At the r2SCAN+rVV10 level, the (120) surface of Cd4Se3S in Pmn21 shows a surface energy of 0.46 J m-2.
According to r2SCAN meta-GGA, SbP2O7 in P21/c has a bulk modulus K of 49 GPa.
At the r2SCAN+U level, MoLaO3(121) in Pnma shows an E_vac − E_VBM of 4.31 eV.
At the r2SCAN meta-GGA level, HfScSb in P4/nmm shows a calculated VBM–CBM gap of 0.00 eV.
At the r2SCAN+rVV10 level, the (211) surface of K2HgSnSe4 in I-42m shows a surface energy of 0.46 J m-2.
At the ensemble Monte Carlo (on r2SCAN's valleys corrected by HSE06) level, BaGa2SiS6 in P1 shows a relative decrease in electron velocity between the peak-velocity field and twice that field of 21 %, an electron v_d,max of 1.06 10⁷ cm/s, a field required for 90% of maximum electron velocity of 140 kV/cm, a longitudinal electron mobility (∥ E, Monte Carlo) of 87 cm²/(V s), an electric field at peak electron drift velocity of 200 kV/cm and a mean electron energy ⟨E⟩ (F = 100 kV/cm) of 0.067 eV.
According to r2SCAN meta-GGA, the (111) surface of Ce3Sn in Pm-3m has a surface energy of 0.97 J m-2.
According to r2SCAN meta-GGA, BaAl12O19 in P63mc has a volume of 9.4 Å³ per atom.
At the HSE06 hybrid DFT level, monoclinic LuAM shows a calculated VBM–CBM gap of 5.74 eV.
In experiments on PtNiF6 (R-3), the density is 6.35 g/cm³ (LiSbF6 type, powder). At the r2SCAN meta-GGA level, PtNiF6 in R-3 shows a mass density of 6.42 g/cm^3, an E_compound − E_competing phases of -86 meV/atom and a cohesion energy of 3.75 eV/atom.
According to r2SCAN+U, Ni2TeO3Cl2 in P21/m has a net magnetization of 0.00 μB per atom.
At the r2SCANh level, Cs2PbO2 in P-1 shows a volume of 28.7 Å³ per atom.
At the r2SCANh level, Li2ZnGeO4 in Pc shows a net magnetization of 0.00 μB per atom.
At the HSE06 hybrid DFT level, Zr3SnO8 in P-1 shows a calculated VBM–CBM gap of 4.89 eV.
According to r2SCAN meta-GGA, double perovskite UMgSr2O6(010) has an E_vac − E_VBM of 5.74 eV.
At the r2SCAN meta-GGA level, C15 Ni2Ca shows a ΔE_f of -0.12 eV/atom.